Calculated properties

compound  symmetry  theory  result
Na₅TaS₄Br₂  Amm2, #38  r2SCAN+rVV10  electron occupation of the 5d subshell per tantalum atom 3.6; electron occupation of the 3p subshell per sulfur atom 4.9; S 3p-band center vs. VBM (occupied states) -1.52 eV; electron occupation of the 4p subshell per bromine atom 5.7; Br 4p-band center vs. VBM (occupied states) -1.64 eV
L21 Co₂TiSn  -  r2SCAN meta-GGA  electron occupation of the 5p subshell per tin atom 3.3; centre of gravity of the occupied Sn 5p states with respect to the Fermi energy -4.08 eV